Computed values

At the r²SCAN+rVV10 level, a neutral Ca atom on Al's site in clean (11-20) surface of AlN (cell area 1.07 nm²) (remark: includes a rearrangement of the surface) shows a change in the cell's outward dipole (with Ca in the top atomic layer, from the slab with Ca in the fifth atomic layer) of 0.43 e Å, a change in the cell's outward dipole (with Ca in the second atomic layer, from the slab with Ca in the fifth atomic layer) of 0.17 e Å, a change in the cell's outward dipole (with Ca in the third atomic layer, from the slab with Ca in the fifth atomic layer) of 0.12 e Å and a change in the cell's outward dipole (with Ca in the fourth atomic layer, from the slab with Ca in the fifth atomic layer) of 0.34 e Å. According to PBEsol on HSE06 geometries, W on Al's site in wurtzite AlN (P63mc) (charge +2, spin 1/2, about Cs symmetry, nucleus: Al with 4 N at 1.85 to 1.94 Å, 3.21 Å from the atom with the most spin, mean of 2 alike) (remark: the isotropic part lacks core polarization) has a ²⁷Al isotropic hyperfine coupling constant of 26.9 MHz and an axial part b of the aluminum-27 hyperfine interaction (A∥ = A_iso + 2b) of 2.31 MHz. At the LAK on r²SCAN geometries level, a Ga atom (bonded to 4 O; 2.85 Å from the defect) at interstitial H (charge -1; as H on metal; nearest metals Zn at 1.6 Å, Ga at 1.8 Å, Ga at 2.7 Å, Ga at 2.8 Å and Ga at 2.8 Å) in amorphous Ga-Zn-O with Ga:Zn = 5:1 (remark: such values missed their lab check; a learned potential made the glass; usually not the lowest form at this charge) shows a ⁷¹Ga quadrupolar coupling constant C_Q of 24.6 MHz. According to PBEsol ΔSCF on r²SCAN+rVV10 geometries, an N atom (in Cl5H5HfN3Si2; bonded to 2 H and Hf; accepting an H bond from N) of the adsorbed product of the step Hf-N-H* + Si2Cl6 → Hf-N-Si(SiCl3)Cl2* + HCl (earlier: HfCl4 binds at N-H and loses Cl as HCl, then NH3 replaces the grafted group's Cl with NH2, releasing HCl (three times); SiCl3 = trichlorosilyl) on (0001) surface of β-Si3N4 with NH2 and NH coverages of 6.0 and 6.0 nm⁻² (areal coverage of 0.67 per square nanometer) (remark: not checked against measurements; the product may have lower forms) has a N 1s binding energy shift relative to N bonded to 3 H in gas-phase NH3 of -4.19 eV. According to HSE06, the C self-interstitial next to C-site S in 4H-silicon carbide (hexagonal C site, spin moment 1 μB in charge state +1 and 0 μB in charge state 0, metastable in charge state 0) has a (+/0) donor level above the valence band of 1.66 eV and a (+/0) donor level below the conduction band of 1.48 eV. At the binary-encounter-Bethe (BEB) theory on G0W0 levels//ωB97X-D3(BJ) level, gaseous MeCp (name: methylcyclopentadienyl radical) (remark: not checked against measurements) shows a Maxwell-averaged electron ionisation rate coefficient ⟨σv⟩ at Te = 2 eV of 6.5e-16 m³/s, a Maxwell-averaged electron ionisation rate coefficient ⟨σv⟩ at Te = 3 eV of 4.1e-15 m³/s, a Maxwell-averaged electron ionisation rate coefficient ⟨σv⟩ at Te = 5 eV of 2.3e-14 m³/s and a Maxwell-averaged electron ionisation rate coefficient ⟨σv⟩ at Te = 10 eV of 1.1e-13 m³/s. According to HSE06 on r²SCAN+rVV10 geometries, a SnS-type SnGeSeTe monolayer with Ge and Se on top and Sn and Te on the bottom (after relaxation of an initially polar structure) (remark: not checked against measurements; another form is lower than the polar one) has an in-plane component of the 2D polarization of 389 pC/m, an electrostatic potential difference (top vacuum minus bottom vacuum) of -0.343 V and a metal-ion effective charge averaged over its polar off-centering of 4.7 e. At the ωB97M-V//ωB97X-D3(BJ) level, the pre-reactive complex for gas-phase ligand exchange between Al(CH3)2Cl and SiH2I2 to form Al(CH3)ClI and SiH2ICH3 (total electron spin 0) (remark: not checked against measurements) shows a H − H(separated reactants) at 298 K of -32.0 kJ mol⁻¹. According to G0W0@ωB97X-D3(BJ)//ωB97X-D3(BJ), gaseous WF5(NiPr2) (name: (diisopropylamido)pentafluorotungsten) (remark: not checked against measurements) has an electron binding energy of occupied level 19, numbered downward from the highest with degenerate levels taken together of 16.3 eV, an electron binding energy of occupied level 20, numbered downward from the highest with degenerate levels taken together of 16.7 eV, an electron binding energy of occupied level 21, numbered downward from the highest with degenerate levels taken together of 17.1 eV, an electron binding energy of occupied level 22, numbered downward from the highest with degenerate levels taken together of 17.5 eV, an electron binding energy of occupied level 23, numbered downward from the highest with degenerate levels taken together of 17.6 eV and an electron binding energy of occupied level 24, numbered downward from the highest with degenerate levels taken together of 18.0 eV. According to HSE06, Au on Si's site next to Ge on Si's site in diamond cubic Si (Fd-3m) (charge +1, spin 1, about Cs symmetry, nucleus: Si with 3 Si at 2.34 to 2.37 Å and 1 Au at 2.43 Å, 2.43 Å from the atom with the most spin, mean of 2 alike) (remark: the ground state is unsure) has a Voronoi atomic spin population ρ of 0.248 electrons, a Ns↑ − Ns↓ in the atom's PAW sphere of 0.010 electrons, an integrated p spin density inside the atomic PAW sphere of 0.092 electrons and a d-orbital spin population in the atom's PAW sphere of 0.004 electrons. According to PBEsol on rescaled r²SCAN geometries, the N-O pair (N off-centre on a vacant Ni site and O off-centre on a vacant Ni site) in orthorhombic nickel monosilicide (NiSi) (Pnma) (MnP-type lattice, 96-site supercell, 2.45 Å apart on sites 2.65 Å apart, with 1 host neighbour(s) in common, N next to 4 Si, O next to 3 Si) (remark: not checked against measurements; may include binding to the vacancies beside the guests; the interaction reaches far, so further shells and periodic images may matter) has a binding energy of the complex (positive if association is favoured) of 1.618 eV. According to r²SCAN ΔSCF on r²SCAN+rVV10 geometries, a Hf atom (bonded to 4 Cl, and to 3 Pd of the surface) of intact adsorbed HfCl4 on pristine Pd(111) (areal coverage of 0.95 per square nanometer) (remark: its lab check passed, but had no case like this; its calibration, in a metal, may not carry over; less sure for a transition metal in a compound) has a Hf 4f7/2 core-level binding energy (CLBE, Fermi-level reference, aligned to one measured peak) of 15.74 eV.